Simulation summary

Compound & Symmetry & Case & Functional & Remark & Result \\
\hline
clean wurtzite ZnO(101̄0) & - & surface Zn atom (bonded to H and 3 O; 0.3 Å above the adsorbate-free surface's top heavy atom) beside reacted GeH4 (split into GeH3 (on O) and H (on Zn)), adsorbed at a surface density of 0.75 × 10¹⁴ per cm² & r2SCAN ΔSCF on r2SCAN+rVV10 geometries & its lab check passed, but had no case like this; other products may be lower & XPS chemical shift of Zn 2p3/2 from the substrate component 0.41 eV; Zn 2p3/2 CLS in the initial-state approximation, relative to the substrate peak 0.49 eV; final-state component of the Zn 2p3/2 CLS (referenced to the substrate line) -0.08 eV \\
cubic Sc₂O₃ & Ia3̄ & H at an interstitial site neighboring H at an interstitial site, charge state 0 & r2SCAN & - & O Bader charge averaged over 2 atoms located 3.6 Å from the center of the defect -1.38 e; net atomic charge from Bader analysis for one O atom 3.7 Å from the center of the defect -1.38 e; net atomic charge from Bader analysis for one Sc atom 3.7 Å from the center of the defect 2.07 e; net atomic charge from Bader analysis for one Sc atom 3.9 Å from the center of the defect 2.08 e; net atomic charge from Bader analysis for one Sc atom 4.0 Å from the center of the defect 2.07 e \\
(CH₃)₃CNH₂* → (CH₃)₃CNH* + H* on Mo(110) already carrying 2.9 × 10¹⁴ (CH₃)₃CN/cm² & - & in-plane cell area 1.75 nm² & RPBE//rev-vdW-DF2 & the clean surface's cell may differ in width & transition-state destabilisation relative to the clean surface, both energies referenced to the gas (positive = less stable) 1.88 eV \\
the gas-phase dissociative ionization e⁻ + IrCp(vtms)(CO) → IrCp(vtms) + CO⁺ + 2 e⁻ & - & vtms: vinyltrimethylsilane & ωB97M-V//ωB97X-D3(BJ) & not checked against measurements & thermochemical reaction threshold ΔE(0 K) 16.28 eV \\
hydrogen-terminated germanium (111) with one Ge-H bond per top-layer atom & - & etch step (*Ge)GeCl3 → *GeCl + GeCl2(g) (GeCl2 leaving), simulation cell of 1.25 nm² & HSE06-D3(BJ)//r2SCAN+rVV10 & not checked against measurements & reaction energy, products adsorbed (before desorption) 0.60 eV \\
O(2×2)/Ru(0001) surface with hcp-site O at 1/4 ML coverage & - & C atom (bonded to 3 H and C) of intact adsorbed Si(nPr)(OMe)3, adsorbed at a surface density of 0.57 × 10¹⁴ per cm² & r2SCAN ΔSCF on r2SCAN+rVV10 geometries & its lab check passed, but had no case like this & EB(C 1s) (EF = 0, calibrated to one experimental line) 284.52 eV \\
amorphous In-Ga-Zn oxide (In:Ga:Zn = 3:2:1) & - & In atom (bonded to 5 O at 2.11 to 2.27 Å), defect-free, quenched sample 7 & LAK on r2SCAN geometries & such values missed their lab check, which had only other elements; a learned potential made the glass & ¹¹⁵In quadrupole coupling C_Q (eQV_zz/h) 173 MHz \\
SiH₂I₂* → SiH₂I* + I*, Ni/Si-terminated NiSi(111), 1.9 Me-amd nm⁻² precoverage & - & 1.54 nm² cell, Me-amd: N,N'-dimethylacetamidinate & harmonic transition-state theory on r2SCAN+rVV10//rev-vdW-DF2 & the same calculation in rev-vdW-DF2 missed its lab check on clean surfaces' barriers; the layer rearranges into a higher form than its reference, and a lower one may exist; the saddle has no imaginary mode on a rigid slab; the search may have missed a lower arrangement of the layer; the barrier may be too low, as DFT didn't follow the whole path; may be too fast, as any rise to the separated fragments isn't counted & log10(k_rev/s⁻¹) at 300 °C, per site at unit coverages -2.5 \\
(In, Ta) co-doped rutile TiO₂ with 1 In and 1 Ta on Ti sites in 16 formula units & - & energetically most favorable arrangement found, stress-free monoclinic cell (Cm), referred to ideal rutile axes with a ≤ b & LDA & not checked against measurements; the rutile cell can't hold a distortion that may lower it; functionals disagree on how polar it is; undoped rutile TiO2 comes out much too soft; includes local shifts around the defects & average polar displacement of Ti along a 0.008 Å; site-averaged Ti polar displacement δb 0.008 Å; mean Ti polar displacement ⟨uc⟩ 0.003 Å \\
OH adsorbed on AlN(10-10), with one OH on each top Al and one H on each top N & - & molecular adsorption, coverage 1.08 nm⁻² & r2SCAN+rVV10 & the surface is metastable, as it has a lower form; at best metastable, as a reacted form is lower in r2SCAN+rVV10; a bond of the surface opens & surface deformation energy 4.14 eV; deformation energy of the adsorbate 0.01 eV; ΔE_int of the deformed adsorbate and slab -4.83 eV; E_ads,nl (nonlocal dispersion part of the adsorption energy) -0.12 eV; zero-point vibrational energy difference upon adsorption 0.15 eV; largest harmonic wavenumber of the adsorbed species 3875 cm⁻¹ \\
TiAlN₂ & I4₁/amd & V_Al–C complex, C with 1 N in its coordination shell, host N pushed out of the lattice sites & r2SCAN+rVV10 on rescaled r2SCAN geometries & not checked against measurements; a site further from the vacancy may bind it more; the lone vacancy reconstructs, with one Ti atom moved from its own site to a site of Al & binding energy of interstitial carbon to the vacancy excluding ZPE (positive for attraction) -0.02 eV; trapping energy of interstitial carbon at the vacancy (positive if trapping is favourable, including r2SCAN zero-point energy) -0.01 eV \\
lone Au adatom at a square-microfaceted A step on Zr(0001) & - & - & transition-state theory on PBEsol & the same calculation in r2SCAN+rVV10 missed its lab check on barriers & hop frequency per pathway for crossing the descending step at 25 °C 790 s⁻¹; hop frequency per pathway for crossing the descending step at 100 °C 58000 s⁻¹; hop frequency per pathway for crossing the descending step at 250 °C 7.7e+06 s⁻¹; hop frequency per pathway for crossing the descending step at 400 °C 1.2e+08 s⁻¹ \\